Rb4PdPtH4 (space group Cmmm, orthorhombic)
functional: mBEEF
enthalpy of formation: -0.33 eV atom⁻¹

Ag4CaBi2 (space group R-3m, rhombohedral)
functional: DFT (r2SCAN)
crystal density: 9.019 g cm⁻³
mean NN distance: 2.963 Å
a: 4.803 Å
unit-cell edge length c: 24.60 Å
mean bond length between the Bi site and its 10 nearest neighbours: 3.137 Å

VGaF6 (space group R-3, rhombohedral), (0001) in-plane biaxial strain of +1.5%
functional: DFT (r2SCAN)
remark: without LO-TO splitting
highest phonon wavenumber at q = 0 (without LO–TO splitting): 654 cm^-1

La2Al2S (space group R-3m, rhombohedral)
functional: PET-MAD-S 1.6 (machine-learned potential)
wavenumber of the lowest-lying optical phonon at the Brillouin zone centre (negative if imaginary): 83.10 cm^-1

Cu5Al3 (space group Cmmm, orthorhombic)
functional: hybrid DFT (HSE06)
remark: doubtful: it includes the strain energy of another functional's geometry
enthalpy of formation: -0.22 eV atom⁻¹

Fr2RbBiF6 (space group Fm-3m, cubic)
functional: HSE12
volume per atom: 24.4 A^3/atom

antiperovskite Co4N
functional: optB86b-vdW
enthalpy of formation: 0.02 eV atom⁻¹

ZnTaF6 (space group P312)
functional: DFT (PBEsol)
volume per atom: 13.0 A^3/atom

phenacite-type Ge3N4, sheared by +3.6% between the [1-100] and [11-20] axes
functional: DFT (LDA)
calculated min. direct gap: 2.215 eV

Nb2MoCo (space group P4/mmm, tetragonal), +3.6% axial strain in the [001] direction
functional: DFT (LDA)
total magnetic moment per atom: 0.00 μB per atom

Cs4BiAsSb4 (space group Fmm2)
functional: DFT (r2SCAN)
directionally averaged hole effective mass (harmonic mean): 0.493 m0

CaPtPb2O6 (space group Cmmm, orthorhombic), +1.5% axial strain in the [100] direction
functional: hybrid DFT (HSE06)
energy difference ΔE with respect to the unstrained lattice: 1.883 meV per atom
applied uniaxial stress (σ > 0 for tension): 2.915 GPa